First-principles data

Task: estimate the PBEsol on HSE06 geometries result for the Ga–vacancy complex (Ga$_{\mathrm{Zr}}$–v$_{\mathrm{O}}$) in monoclinic ZrO$_{2}$ (charge -2, spin 1/2, on the O site with 3 Zr at a mean 2.09 Å, about C1 symmetry, nucleus: Zr with 7 O at 2.04 to 2.27 Å, 3.46 Å from the atom with the most spin) (remark: hardly checked against measurements for such a metal; the orbital term is left out, and may be large; the isotropic part lacks core polarization).
Answer: b(⁹¹Zr) (axial hf coupling, A∥ = a + 2b) 0.92 MHz

Q: What does DD-PBE0 on r2SCAN geometries give for Ir interstitial in a-Y$_{2}$O$_{3}$ (charge q = +1, average of all cells) (remark: not checked against measurements; a learned potential made the glass; a lower path may be missing)?
A: The effective migration barrier over 10 Å, measured from the lowest site is 4.02 eV.

Task: estimate the LAK on r2SCAN geometries result for a Ga atom (bonded to 4 O; 2.98 Å from the defect) at interstitial H (charge -1; as H on metal; nearest metals In at 1.9 Å, In at 2.1 Å, Ga at 2.8 Å, In at 3.0 Å and Ga at 3.0 Å) in amorphous multicomponent oxide with In, Ga and Zn cations in a mole ratio of 1:4:1 (remark: such values missed their lab check; a learned potential made the glass; usually not the lowest form at this charge).
Answer: C_Q(⁷¹Ga) 14.2 MHz

Task: estimate the optB88-vdW//rev-vdW-DF2 result for WOCl$_{4}$* → WOCl$_{3}$* + Cl* on O-precovered, Si-terminated tetragonal WSi$_{2}$(112) (12.1 O/nm²) (slab cell with a surface area of 1.24 nm²) (remark: the same calculation in rev-vdW-DF2 missed its lab check on clean surfaces' barriers; the surface itself rearranges; the layer rearranges into a higher form than its reference, and a lower one may exist; an adsorbed state may be short-lived; the barrier may be far too high, as the path may not begin at the reactant's lowest pose; may include a further rebuilding of the surface; a lower path, on which other bonds change too, may exist).
Answer: transition-state energy relative to the separately adsorbed products 0.81 eV

Task: estimate the r2SCAN on HSE06 geometries result for the C–Ge complex (C$_{\mathrm{N}}$–Ge$_{\mathrm{Al}}$) in wurtzite AlN in P6$_{3}$mc (charge -1, spin 1/2, about Cs symmetry, nucleus: N with 3 Al at 1.86 to 1.87 Å and 1 Ge at 2.05 Å, 2.05 Å from the atom with the most spin) (remark: this charge is never the stable one).
Answer: ¹⁴N nuclear quadrupole coupling constant 1.23 MHz and Voronoi atomic spin population ρ 0.126 electrons

Q: What does r2SCAN with HSE06 band edges give for C on the Se site in MgZn$_{3}$Se$_{4}$ in P-43m (chemically ordered alloy) (remark: a charge may not be stable; a further charge may be stable)?
A: The most positive stable charge state is 3 e.

Q: What does CCSD(T)//ωB97X-D3(BJ) give for the NbF$_{4}$(OH$_{2}$) + F⁻ channel of DEA to gaseous NbF$_{5}$(OH$_{2}$) (remark: not checked against measurements)?
A: The thermochemical reaction threshold ΔE(0 K) is 2.08 eV.

Task: estimate the ωB97M-V//r2SCAN+rVV10 result for the etch step (*N)2(*NH)SiF + HF(g) + HF(g) → (*N)(*NH)SiF2 + *NH + HF(g) (HF breaking the Si-N back bond (to *N), with a second HF as the proton's relay) on β-phase Si$_{3}$N$_{4}$(0001) with mixed surface termination, 6.0 NH$_{2}$ plus 6.0 NH per nm² (1.50 nm² slab cell) (remark: not checked against measurements; a proton is already shared or passed in the adsorbed state).
Answer: E$_{coads}$ of both molecules before reaction (negative if bound) -1.46 eV

Task: estimate the transition-state theory with Eckart tunneling on CCSD(T)//ωB97X-D3(BJ) result for the gas-phase reaction TiBr$_{3}$Cl + HCl → TiBr$_{2}$Cl$_{2}$ + HBr (remark: the same calculation in ωB97M-V missed its lab check on rates; its basis overbinds saddles with such heavy atoms, so the barrier is probably too low).
Answer: base-10 logarithm of the limiting high-pressure rate constant k$_{∞}$ in cm³ molecule⁻¹ s⁻¹ at 100 °C -21.6, base-10 logarithm of the limiting high-pressure rate constant k$_{∞}$ in cm³ molecule⁻¹ s⁻¹ at 200 °C -19.7, base-10 logarithm of the limiting high-pressure rate constant k$_{∞}$ in cm³ molecule⁻¹ s⁻¹ at 300 °C -18.4 and base-10 logarithm of the limiting high-pressure rate constant k$_{∞}$ in cm³ molecule⁻¹ s⁻¹ at 400 °C -17.4

Q: What does RPBE on rescaled r2SCAN geometries give for diffusion of interstitial O in W$_{2}$C in P-31m (remark: not checked against measurements)?
A: The migration energy E$_{m}$ within the (001) plane excluding ZPE is 0.87 eV and the diffusion barrier in the (001) plane with r2SCAN zero-point correction is 0.83 eV.

Task: estimate the HSE06 on r2SCAN geometries result for an O atom (bonded to 2 In and 1 Ga; 3.82 Å from the defect) at interstitial H (charge -1; as a hydroxyl; nearest metals In at 2.7 Å, In at 2.9 Å, Ga at 3.1 Å, Ga at 3.2 Å and In at 3.2 Å) in amorphous multicomponent oxide with In, Ga and Zn cations in a mole ratio of 1:2:1 (remark: such values missed their lab check; a learned potential made the glass; metals trap two of the electrons, and in HSE06 such forms are almost never as stable as charge +1; includes a lasting rearrangement of the glass).
Answer: ¹⁷O quadrupole coupling constant (C_Q) 3.92 MHz

Q: What does transition-state theory on PBEsol with r2SCAN+rVV10's prefactor give for the isolated Hf adatom on Cu(111) at an A step (square microfacet) (remark: the same calculation in r2SCAN+rVV10 missed its lab check on barriers; the adatom is metastable, as it's lower once it enters or rearranges the surface; the prefactor is assumed, and may be tenfold off; only a scale, as the barrier is under 3 kT)?
A: The step-edge exchange rate per path for adatom descent at 25 °C is 6.5e+11 s⁻¹, the step-edge exchange rate per path for adatom descent at 100 °C is 7.6e+11 s⁻¹, the step-edge exchange rate per path for adatom descent at 250 °C is 9.1e+11 s⁻¹ and the step-edge exchange rate per path for adatom descent at 400 °C is 1e+12 s⁻¹.